[LDA] ZrTi6C2N5 (space group Cm, monoclinic): D(E) averaged from about 0.4 eV below to about 0.4 eV above EF = 0.345 states/eV per atom
[r2SCAN] Co2PdSiO4 (space group Fmm2, orthorhombic), +3% equibiaxial strain in (001), other strain components zero: largest local magnetic moment (spin contribution) = 2.563 μB, E(ε) − E(0) = 18.78 meV/atom, ⟨σ∥⟩ (tension positive) = 8.404 GPa
[HSE06+BSE] C4H12Si (space group Pnma, orthorhombic): binding energy of the first direct exciton = 1.176 eV, spectral position of the lowest-energy bright exciton = 6.034 eV, index of refraction at 589 nm (excitons included) = 1.643
[rVV10] SnGeS2 (space group P4/mmm, tetragonal): VRH shear modulus G = 33.23 GPa, Young's modulus (Voigt–Reuss–Hill average) = 83.75 GPa, C11 = 99.51 GPa, C12 = 57.92 GPa, C13 = 17.56 GPa, C33 = 139.0 GPa
[SevenNet-l3i5 (machine-learned potential)] MnInF6 (space group R-3m): average volume per atom = 12.1 A^3/atom
[LDA] CoPd (space group Pmma, orthorhombic), biaxially strained by -3% in the (001) plane: total magnetic moment per atom = 1.09 μB per atom [measured: unstrained CoPd (phase not stated): saturation moment per atom = 1.16 μB]
[PET-OMat-S (machine-learned potential)] BeMg2SeTe2 (space group Imm2), +2.4% biaxial strain in the (010) plane: E(ε) − E(0) = 7.507 meV/atom, ⟨σ∥⟩ (tension positive) = 1.754 GPa
[PBEsol] FeIr4In3 (space group P4/mmm, tetragonal), biaxially strained by +1.2% in the (001) plane: average volume per atom = 15.8 A^3/atom
[r2SCAN] RbCrSe2 (space group C2/c, monoclinic): largest local magnetic moment (spin contribution) = 2.704 μB
[r²SCAN+D3(BJ)] C4H6N2S2Si (space group Pmmn, orthorhombic): ΔEf = -0.19 eV per atom
[MACE-MPA-0 (machine-learned potential)] Ga3Cd2 (space group R-3m, rhombohedral): lowest zone-center optical phonon frequency (negative if imaginary) = 47.50 1/cm
[HSE06+BSE] PSF3 (thiophosphoryl fluoride) (space group Pmn21, orthorhombic), under 4 GPa: binding energy of the first direct exciton = 1.998 eV, spectral position of the lowest-energy bright exciton = 4.329 eV, index of refraction at 589 nm (excitons included) = 1.709
[HSE06] VPt2S6 (space group R-3, rhombohedral), opposite spins on successive (10-10) layers (remark: doubtful: the cells may differ in a second way, such as a distortion that only some of them made, so their differences needn't come from the stated change): calculated Eg = 0.73 eV
[PBEsol] ZnBi2 (space group P6/mmm, hexagonal): density = 9.726 g/cm³, average distance from each atom to its closest neighbor = 3.167 Å, unit-cell parameter a = 5.426 Å, lattice constant c = 3.236 Å, average distance from the Zn site to its 14 nearest neighbors = 3.485 Å
[PET-OMat-S (machine-learned potential)] In2Ag2Sn3 (space group I4/mmm, tetragonal): ΔEf = 0.02 eV per atom
[r2SCAN] BaCuIn (space group C2/m, monoclinic): average distance from the Cu site to its 4 nearest neighbors = 2.730 Å